Computed values

LAK on r2SCAN geometries predicts that an In atom (neighbours O at 2.05, 2.12, 2.18 and 2.19 Å; H at 1.72 Å; nearest metal In at 3.02 Å; 1.72 Å from the defect) at an O vacancy with one H 2.4 Å away (charge 0; as H on metal; the missing O was bonded to 3 In and 1 Ga; the metals nearest to the vacant site are Ga at 1.6 Å, In at 2.3 Å, In at 2.5 Å, In at 3.6 Å and Ga at 3.8 Å) in amorphous phase of In-Ga-Zn-O with 3:1:1 cation stoichiometry (remark: a learned potential made the glass; it may ionize in a larger cell; this form is never the stable one in HSE06) has a spin-up minus spin-down s-electron count in the atomic PAW sphere of -0.006 electrons, a p component of the local spin magnetization in the PAW sphere of 0.000 electrons and a d-orbital spin population in the atom's PAW sphere of 0.008 electrons.
PBEsol predicts that the band of the antisymmetric Ru-O stretch of O bonded to Al and three Ru (one mode per cell) at the reacting site after the step AlMe3 → AlMe2* + Me* on ruthenium(0001) carrying a quarter monolayer of oxygen in hcp hollows, (2×2) (in-plane cell area of 1.0 nm²) (remark: not checked against measurements; the product may have lower forms) has an IR intensity per cell with the field normal to the surface of 0.1 km/mol.
r2SCAN+rVV10//rev-vdW-DF2 gives the reaction RuCl2(CO)3* → RuCl(CO)3* + Cl* on Al-terminated RuAl(100) precovered with 14.9 Al per nm² (1.07 nm² cell) (remark: the same calculation in rev-vdW-DF2 missed its lab check on clean surfaces' barriers; the layer is metastable; a lower path, on which other bonds change too, may exist) an E$_{TS}$ − E(gas-phase reactant) of -4.01 eV.
RPBE gives cubic Cu (copper) [Fm$\bar{3}$m, No. 225] (under uniaxial tension along [211], all other stress components relaxed) a true tensile stress at 1% strain of 1.23 GPa, a true tensile stress at 2.5% strain of 3.03 GPa, a true tensile stress at 5% strain of 5.70 GPa and a true tensile stress at 7.5% strain of 7.83 GPa.
r2SCAN+rVV10//rev-vdW-DF2 predicts that NH$_3$* on O-precovered Rh(111), 11.9 O nm⁻² (in-plane cell area 1.01 nm²) (remark: the same calculation in rev-vdW-DF2 missed its lab check on clean surfaces; the slab's lower magnetic state isn't used) has an E$_{ads}$ (negative if bound) of -1.68 eV and an E$_{ads}$ − E$_{ads}$(clean surface), positive if weaker of -0.42 eV.
RPBE at r2SCAN's lattice gives a $\mathrm{Al_{i}}$ center in c-elemental silicon (charge +2, Td symmetry, atom: the defect's Al, with 10 Si as neighbours) a highest local vibrational mode (LVM) frequency with only this atom allowed to move (64-site supercell, single-k-point sampling) of 279 cm^-1.
transition-state theory on PBEsol with r2SCAN+rVV10's prefactor predicts that a single Zr adatom at an A step (with a square microfacet) of Ag(111) (remark: the same calculation in r2SCAN+rVV10 missed its lab check on barriers; the adatom is metastable, as it's lower once it enters or rearranges the surface; functionals disagree on its spin; the prefactor is assumed, and may be tenfold off; only a scale, as the barrier is under 3 kT) has an exchange rate per path for step descent at 25 °C of 7e+11 s⁻¹, an exchange rate per path for step descent at 100 °C of 8.1e+11 s⁻¹, an exchange rate per path for step descent at 250 °C of 9.7e+11 s⁻¹ and an exchange rate per path for step descent at 400 °C of 1.1e+12 s⁻¹.
HSE06 predicts that Fe on In's site in bixbyite In2O3 [Ia-3] (S6-symmetric In site, charge +1, 4 unpaired electrons) has a Fe-O bond length (4 nearest O atoms) of 1.93 Å, a Fe–O bond-stretching force constant (4 nearest O neighbours) of 4.1 eV/Å², an interatomic distance r between Fe and its 5th–6th closest O atoms of 2.14 Å and a Fe–O stretching force constant for the 5th to 6th nearest O atoms of -0.3 eV/Å².
RPBE//r2SCAN+rVV10 predicts that the reaction O-AlMeCl* + NH2 → O-AlCl(CH2)* + NH3 (hydrogen abstraction by a radical; following O-H* + AlMe2Cl → O-AlMeCl* + CH4; the grafted Al is bonded to one O and one OH of the surface) on α-cristobalite SiO$_2$(101) at a hydroxyl coverage of 4.9 nm⁻² (one OH per silanol Si) (in-plane supercell area of 1.63 nm²) (remark: not checked against measurements; a lower path may exist; depends by tenths of an eV on whether the radical is hydrogen-bonded; depends on whether the radical takes a hydrogen bond) has an intrinsic activation energy (adsorbed state to transition state) of 0.19 eV, a saddle-point energy relative to the reactant asymptote of 0.20 eV and an activation barrier for the reverse reaction, starting from the adsorbed products of 0.54 eV.
ωB97X-D3(BJ) gives the saddle point for the gas-phase Pt(CH$_2$CHCH$_2$)$_2$ + HI → Pt(CH$_2$CHCH$_2$)I + CH$_3$CHCH$_2$ protonolysis reaction (2-step reaction in the singlet state, step 2) a modulus of the imaginary frequency ω‡ of 601 cm^-1, a bond length d_Pt–H of the additional bond between the two reacting species of 1.56 Å, a Pt-H Mayer bond order (extra bond between the reactants) of 0.70 and a net charge of the first reactant fragment from Hirshfeld population analysis of 0.32 e.
HSE06 gives Mg on Si's site next to Sc on Si's site in 4H-SiC [P63mc] (4H polytype, charge 0, spin 3/2, on the hexagonal site of Si and the quasi-cubic site of Si, about Cs symmetry, nucleus: Si with 4 C at 1.85 to 1.89 Å, 3.49 Å from the atom with the most spin, mean of 2 alike) (remark: the ground state is unsure) a Voronoi atomic spin population ρ of 0.002 electrons, a site-projected net spin of s character (PAW sphere) of -0.003 electrons, an integrated p spin density inside the atomic PAW sphere of -0.003 electrons and a d-orbital spin population in the atom's PAW sphere of 0.008 electrons.
PBE0-D3(BJ)//ωB97X-D3(BJ) predicts that the gas-phase oxidative addition NbCp(CO)3 + SiH2Cl2 → NbH(SiHCl2)Cp(CO)3 (remark: the same calculation in ωB97M-V missed its lab check on transition metals' reaction enthalpies) has an enthalpy change of the reaction at 298 K of -136.9 kJ mol⁻¹.
HSE06 on r2SCAN geometries gives an O atom (bonded to 3 Ga at 1.81 to 2.19 Å) in a-Ga$_2$O$_3$ (defect-free, melt-quenched sample 6) (remark: such values missed their lab check; a learned potential made the glass) a ¹⁷O quadrupole coupling constant (C_Q) of 5.76 MHz.
ωB97M-V//ωB97X-D3(BJ) gives the gas-phase conversion of Mo(OH)$_3$F$_3$ to Mo(OH)$_4$F$_2$ via protonolysis by H$_2$O with release of HF (remark: this method missed its lab check on transition metals' reaction enthalpies) an enthalpy change of the reaction at 298 K of 25.2 kJ mol⁻¹, a reaction Gibbs free energy (T = 100 °C, p = 1 bar) of 25.1 kJ mol⁻¹, a reaction Gibbs free energy (T = 200 °C, p = 1 bar) of 25.0 kJ mol⁻¹, a reaction Gibbs free energy (T = 300 °C, p = 1 bar) of 24.7 kJ mol⁻¹ and a reaction Gibbs free energy (T = 400 °C, p = 1 bar) of 24.3 kJ mol⁻¹.
PBEsol on r2SCAN geometries gives solute Fe atoms in hexagonal MoP (molybdenum monophosphide) [P$\bar{6}$m2, No. 187] (Δμ$_i$ ≤ 0 and vacancy E$_f$ ≥ 0 as the only bounds on the rich limits, no limits from other compounds) (remark: not checked against measurements) a Mo-rich equilibrium activation enthalpy of interstitial diffusion, with its most stable site as the zero of energy of 3.49 eV and a P-rich equilibrium activation enthalpy of interstitial diffusion, with its most stable site as the zero of energy of 5.02 eV.
r2SCAN gives N on O's site with added H near the interface of amorphous Al2O3 on amorphous In3GaZn2O8 (6.9 Å into the amorphous In3GaZn2O8 from interface 1) (remark: one site in one model; includes a wider rearrangement of the stack; an unsure charge correction; its depth differs with its charge; not checked against measurements) a H binding energy relative to interstitial H 5.3 Å into a-In$_3$GaZn$_2$O$_8$, positive if bound, E$_F$ at the VBM of a-In$_3$GaZn$_2$O$_8$ of -0.25 eV and a binding energy relative to interstitial H 5.3 Å into amorphous In$_3$GaZn$_2$O$_8$, bound positive, midgap Fermi level of amorphous In$_3$GaZn$_2$O$_8$ of -0.25 eV.
RPBE//rev-vdW-DF2 gives HCHO* → HCO* + H* on Mo(110) already carrying 10.7 × 10¹⁴ O adatoms/cm² (in-plane cell area 1.12 nm²) (remark: the layer rearranges into a lower form than its reference; the layer has a lower arrangement that the search missed) a reverse activation energy relative to the separately adsorbed products of 0.98 eV.
HSE06 predicts that a nearest-neighbor $\mathrm{W_{Hf}}$–$\mathrm{H_{i}}$ pair in HfZrO$_4$ (hafnium zirconate) [Pc, No. 7] (total magnetization (μB): 1 for q = -2, 0 for q = -3, metastable minimum for q = -3) (remark: the host also self-traps holes; such values missed their lab check) has a FWHM at 0 K of the luminescence from hole capture by a centre of charge -3 of 0.46 eV.
RPBE//rev-vdW-DF2 gives CH$_3$CNCH$_3$(a) → CH$_3$CNCH$_2$(a) + H(a) on CoSi$_2$(110)-Co/Si (remark: not checked against measurements) a ΔE of reaction with adsorbates at infinite separation of 0.57 eV.
PBEsol on HSE06 geometries predicts that gallium-site technetium in gallium nitride (charge state +2, S = 1, approximately C_3v symmetry) has a N↑ − N↓ summed over all Ga atoms of 0.19 electrons, a N↑ − N↓ summed over all N atoms of 0.52 electrons and a N↑ − N↓ summed over all Tc atoms of 1.29 electrons.
rev-vdW-DF2 gives the reaction TiCpCl3* → TiCpCl2* + Cl* on Si-terminated C54-TiSi2(111) precovered with 13.9 H per nm² (1.36 nm² cell) (remark: the surface itself rearranges; may include a further rebuilding of the surface) a Ti-Cl bond length in the transition state (breaking bond) of 3.15 Å, an absolute value of the transition-state imaginary frequency, frozen slab of 18 cm^-1, a q$_{Bader}$(ads) at the TS of -0.38 e and a zero-point energy correction to the forward activation energy of -0.01 eV.
HSE06 on r2SCAN geometries predicts that an O atom (bonded to 1 Ga and 2 Zn; 2.47 Å from the defect) at interstitial H (charge -1; as H on metal; nearest metals In at 1.8 Å, Zn at 1.9 Å, Zn at 2.5 Å, Zn at 3.0 Å and Zn at 3.0 Å) in amorphous In-Ga-Zn oxide (In:Ga:Zn = 1:3:6) (remark: such values missed their lab check; a learned potential made the glass; usually not the lowest form at this charge) has a ¹⁷O quadrupole coupling constant (C_Q) of 5.64 MHz.
optB88-vdW//rev-vdW-DF2 predicts that SiHCl$_3$ on IrSi(011) (axes b < a < c), Si termination, precovered with 19.1 Ir per nm² (in-plane cell area 1.57 nm²) (remark: the same calculation in rev-vdW-DF2 missed its lab check on clean surfaces; the surface itself rearranges; it may split as it lands; it binds differently on the clean surface) has an E$_{ads}$ − E$_{ads}$(clean surface), positive if weaker of -0.19 eV.
LC-ωPBE-D3(BJ)/SMD//B3LYP-D4 gives the breaking of the Si-N bond of the SiN_x model cluster Si(NH$_2$)(OH)$_2$-N(SiH$_3$)$_2$ by the H$_3$PO$_4$/H$_3$O⁺ pair in water (associative mechanism, 3 additional explicit waters, preformed etchant complex at 1 mol/L) (remark: this method missed its lab check; probably overstates the barrier, as another protonated group would leave first; ωB97M-V's Si-N barriers are far below those from measured etch rates) an effective activation Gibbs energy at 25 °C (maximum rise above the lowest preceding minimum, reactants included) of 42.6 kJ mol⁻¹ and a log₁₀(k$_{TST}$/s⁻¹) per bond (25 °C, [preassociated etchant] = 1 M) of 5.3.
HSE06 predicts that Tc on Hf's site in monoclinic HfO2 [P21/c] (charge +2, spin 1/2, about C1 symmetry, nucleus: O with 1 Tc at 1.98 Å and 2 Hf at 2.10 to 2.12 Å, 1.98 Å from the atom with the most spin) has a ¹⁷O HFC principal value A$_{ii}$ (lowest in magnitude) of 2.00 MHz, a ¹⁷O A-tensor eigenvalue of intermediate magnitude of 7.52 MHz, a ¹⁷O HFC principal value A$_{ii}$ (greatest in magnitude) of -9.74 MHz and a core-polarisation term of the isotropic ¹⁷O HFCC of 0.52 MHz.
r2SCAN+rVV10 gives an isolated slab with 6 metal-atom layers built from bulk P21/c Hf$_{0.5}$Zr$_{0.5}$O$_2$ in the (001) orientation (layer-ordered Hf/Zr, (2×1) surface cell, no adsorbates, 1 Be on Hf sites with 1 O vacancy per 53 Å² cell, dopants in the middle layers) (remark: not checked against measurements) a mean change on doping in the bond vectors of cation layer 1, counted from the face with the higher vacuum level before doping of 0.23 Å, a mean change on doping in the bond vectors of cation layer 2, counted from the face with the higher vacuum level before doping of 0.31 Å, a mean change on doping in the bond vectors of cation layer 3, counted from the face with the higher vacuum level before doping of 0.60 Å, a mean change on doping in the bond vectors of cation layer 4, counted from the face with the higher vacuum level before doping of 0.24 Å, a mean change on doping in the bond vectors of cation layer 5, counted from the face with the higher vacuum level before doping of 0.08 Å and a mean change on doping in the bond vectors of cation layer 6, counted from the face with the higher vacuum level before doping of 0.05 Å.
r2SCAN predicts that an In atom (bonded to 5 O; 3.93 Å from the defect) at interstitial H (charge +1; as a hydroxyl; nearest metals In at 2.5 Å, In at 2.7 Å, In at 2.7 Å, In at 2.8 Å and In at 2.9 Å) in a-InGaO (In:Ga = 2:1) (remark: not checked against measurements; a learned potential made the glass; without the cell's charged background, about 0.2 eV higher per unit of positive charge; with the core hole its sign may differ) has an initial-state In 1s core-level shift (CLS) from the mean In binding energy in the defect-free film of 0.25 eV and an initial-state In 1s core-level binding energy shift relative to the same atom in the defect-free structure of 0.05 eV.
PBEsol on HSE06 geometries predicts that a $\mathrm{Ag_{i}}$ center in β-trisilicon tetranitride (charge -2, spin 1/2, about Cs symmetry, nucleus: N with 3 Si at 1.67 to 1.74 Å, 3.98 Å from the atom with the most spin) (remark: this charge is never the stable one) has an a$_{iso}$(¹⁴N) of 6.67 MHz, a ¹⁴N anisotropic hyperfine constant b (A∥ = a + 2b) of 0.60 MHz, a quadrupolar coupling constant C$_Q$ for nitrogen-14 of -1.37 MHz and a Voronoi atomic spin population ρ of 0.012 electrons.
r2SCAN gives an In atom (bonded to 6 O; 3.72 Å from the defect) at an O vacancy holding one H (charge +1; as H on metal; the missing O was bonded to 3 In and 1 Ga; nearest metals Ga at 2.0 Å, In at 2.1 Å, In at 2.2 Å, In at 2.4 Å and In at 3.6 Å) in a-InGaO (In:Ga = 3:1) (remark: not checked against measurements; a learned potential made the glass; without the cell's charged background, about 0.2 eV higher per unit of positive charge; with the core hole its sign may differ) an initial-state In 1s core-level shift (CLS) from the mean In binding energy in the defect-free film of 0.11 eV and an initial-state In 1s core-level binding energy shift relative to the same atom in the defect-free structure of 0.08 eV.
r2SCAN+rVV10 predicts that the reaction O-H* + O-TiCl3* → (O)2TiCl2* + HCl (later ligand exchange; following O-H* + TiCl4 → O-TiCl3* + HCl; the grafted Ti is bonded to one O and one OH of the surface) on OH-terminated amorphous InGaZnO$_4$ (6.9 OH nm⁻²) (in-plane supercell area of 1.16 nm²) (remark: one patch of a glass that a learned potential made) has a TS bond length of the new H-Cl bond of 1.72 Å, a saddle-point distance R(O···H) of the bond broken in the reaction of 1.08 Å and a saddle-point distance R(Ti···Cl) of the bond broken in the reaction of 3.26 Å.
PW6B95-D3(BJ)//ωB97X-D3(BJ) predicts that the gas-phase insertion RuOF4 + SiF2 → RuO(SiF3)F3 (remark: the same calculation in ωB97M-V missed its lab check on transition metals' reaction enthalpies; a species has a lower, rearranged form) has an enthalpy change of the reaction at 298 K of -351.5 kJ mol⁻¹.
HSE06 on r2SCAN geometries predicts that an O atom (bonded to 3 In; 3.07 Å from the defect) at an O vacancy holding one H (charge -1; as H on metal; the missing O was bonded to 1 In and 2 Zn; nearest metals Zn at 1.8 Å, In at 2.4 Å, Zn at 2.4 Å, In at 3.4 Å and Zn at 3.7 Å) in a-InZnO (In:Zn = 1:1) (remark: such values missed their lab check; a learned potential made the glass; it may ionize in a larger cell; metals trap two of the electrons, and in HSE06 such forms are almost never as stable as charge +1) has a ¹⁷O quadrupole coupling constant (C_Q) of 6.09 MHz.